Calculated properties

[r2SCAN+U] Rb2CoF5 [P4/mmm]: density = 3.61 g/cm3, decomposition energy ΔE_d (compound minus competing phases) = -13 meV per atom